Calculated properties

compound  case  theory  remark  IR intensity increase ΔI per cell, as one line of the same peak height [km/mol]
hydroxylated α-cristobalite SiO₂(101) (single silanols, 4.9 OH/nm²)  gain peak (mostly the symmetric C-H stretch of CH2 bonded to C and N) in the infrared difference spectrum (after less before, reacting groups only, field normal to the surface, 20 cm-1 line width) of the step O-SiMe3* + SiH2(NEt2)2 → O-SiH2(NEt2)* + SiMe3(NEt2) (earlier: SiMe3(NMe2) binds at O-H and loses NMe2 as HNMe2), 1.6 nm² cell  r2SCAN+rVV10  not checked against measurements; the product may have lower forms  27